Computed values

With HSE03, we obtain for a sheet of FeTe a calculated band gap of 0.00 eV.

With rev-vdW-DF2, we obtain for HgTeWO₆ in P4̄2₁m, tetragonal a lattice constant a of 5.312 Å, a c-axis length of 9.226 Å, a crystallographic density Dx of 7.758 g cm⁻³ and a mean distance to the closest neighbouring atom of 1.903 Å.

With revPBE, we obtain for Ag5CuGaSn in Pmm2 (at 5 GPa) a volume of 17.4 Å³/atom.

With MACE-MPA-0 (machine-learned potential), we obtain for Fe₂Pt₂Pd₃ in I4/mmm, tetragonal a lowest ω_opt(Γ) (< 0 if imaginary) of 58.44 cm-1.